Calculated properties

crystal  space group  case  functional  remark  calculated band gap [eV]
half-Heusler BiCoHf  F-43m  -  evGW0@r2SCAN  -  0.78
anti-ThCr2Si2-type BiLa2O2  -  applied [001]–[100] shear of +1.12%  r2SCAN meta-GGA  -  0.00
GeNiSiZr  Pmn2_1  -  SG4  -  0.00
AlGa3Mg2O8  Cm  -  DFT (PBEsol)  -  3.23
Sn4CO  P2/m  -  r2SCAN meta-GGA  -  0.00
InSc2Zr  P4/mmm  -  HSE06 hybrid DFT  -  0.00
RbK2ReO4  I-4  -  GW (G0W0@r2SCAN)  -  4.83
AlAs3Ga2  P3m1  pressure: 2 GPa  HSE06 hybrid DFT  -  1.86
Zn2GaAl3O8  R-3m  +2.4% biaxial strain in the (0001) plane, other dimensions held  B3PW91  -  5.34
CdMgO3Zn  P3m1  biaxially strained by -1.5% in the (0001) plane, cell otherwise fixed  PBEsol+U  -  0.55
Na2HgSiS2Se2  C2  -  SCAN  -  1.29
InOSe2Y  P4/nmm  -  TPSS  -  0.95
Ge-III  -  applied [110]–[001] shear of +3.38%  r2SCAN meta-GGA  -  0.66
Ga2In4P3Sb3  Pmm2  -  r2SCAN meta-GGA  doubtful: the gap is so narrow that the bands may be crossed or inverted  0.10
Ta2HfSi3C6  P3m1  -  DFT (PBEsol)  -  0.00
BaBiBrO2  I4mm  constrained to the BaBiO2I lattice  GW (G0W0@r2SCAN)  -  2.83